First-principles data

At the r²SCAN level, TaTi₃O₈ in #3 shows a shortest Ti–O bond length of 1.86 Å and a shortest Ta–O bond length of 1.92 Å. According to r²SCAN, the (11-20) surface of Sr3BiO6 in R-3 (ending in O over 2 Sr) has an electron work function of 3.97 eV. According to r2SCAN with HSE06 band edges, V_{Se} in fischesserite (AuAg₃Se₂) (under the most favorable growth conditions for the defect) (remark: further charges may be stable) has a midgap formation energy of 1.23 eV. According to r²SCAN, the (010) surface of AuSn2 in Pbca (ending in Sn over Au) has an outward shift δz of outer Sn atoms with respect to mid-slab of -0.27 Å.